crystal & space group & case & theory & remark & result \\
\hline
InNb3O9(10-2) slab & P21 & 2 O termination above 2 O and O, from the bulk band edges & HSE & - & electron affinity 4.44 eV \\
alumotantite (aluminum tantalate) & - & substitutional Tm impurity at the Ta site, optimal growth conditions for forming the defect & r2SCAN with HSE06 band edges & further charges may be stable & formation energy with Fermi level at valence band top (charge -1) 4.95 eV; formation energy with Fermi level at valence band top (charge -2) 6.39 eV \\
tetragonal lanthanum oxyfluoride & P4/nmm & O vacancy & r2SCAN with HSE06 band edges & further charges may be stable & emission width at 300 K (hole capture at charge +1) 0.66 eV \\
Ba2WO3F4 & Cc & substitutional Pm impurity at the Ba site, Wyck. 4a, frac. coords. 0 0.12 0 & DD-RSH-CAM & further charges may be stable; 4f levels left out & transition level above valence band (+1/0) 5.87 eV; transition level below conduction band (+1/0) 1.53 eV \\
Na3Ca3InP4(10-10) slab & P63mc & Ca termination above 2 Na & r²SCAN & - & outer atoms move out from slab middle (Ca) -0.25 Å \\
MgZn3Se4 & P-43m & Zn on the Se site & DD-RSH-CAM & - & emission width at 300 K (hole capture at charge +1) 0.46 eV \\
calcium orthostannate & Pbam & native Sn interstitial & DD-RSH-CAM & further charges may be stable & emission width at 300 K (hole capture at charge +3) 0.86 eV \\
chalcopyrite BeSnP2 & - & substitutional O impurity at the P site & HSE & further charges may be stable & transition level above valence band (+1/-1) 0.69 eV; transition level below conduction band (+1/-1) 0.95 eV \\
CuNiF6(01-12) slab & R-3 & half a plane of F termination above 2 F and CuNi & r2SCAN+U & - & moment within spheres of topmost atoms (Ni) 2.09 μB; moment within spheres of topmost atoms (Cu) 1.11 μB \\
stibnite Sb2S3 & Pnma & P on S's site, site 4c at 0.38 0.25 0.56 & r2SCAN+rVV10 with HSE06 band edges & - & zero phonon line (electron capture at charge 0) 1.40 eV; relaxation energy (electron capture at charge 0) 0.45 eV; mean phonon energy (electron capture at charge 0) 19 meV; lower bound on the Huang Rhys factor (electron capture at charge 0) 24.0; classical barrier to nonradiative capture (electron capture at charge 0) 0.50 eV; emission peak if radiative (electron capture at charge 0) 0.95 eV \\
Mg2Pd3Sn & P-3m1 & (10-10) surface, ending in half a plane of PdSn over MgPd & r²SCAN & - & outer atoms move out from slab middle (Pd) -0.31 Å; outer atoms move out from slab middle (Sn) -0.04 Å \\
ZrCuSi & Pnma & (001) surface, ending in Cu over Si & r²SCAN & - & outer atoms move out from slab middle (Cu) -0.09 Å \\